Q: What does r2SCAN give for ordered Cs₀.₅K₁.₅Ag₂TiTe₄ in Amm2?
A: The avg. distance from K to its 18 NNs is 4.164 Å.